Computed values

When PtNi3Si4 (space group Cmc21) (+2.25% shear strain between [100] and [010]) is calculated with DFT (r2SCAN), the density of states N(E) averaged over approximately E_F ± 0.4 eV is 0.276 states/eV per atom, the E_strained − E_unstrained is 2.274 meV per atom and the shear stress is 2.552 GPa.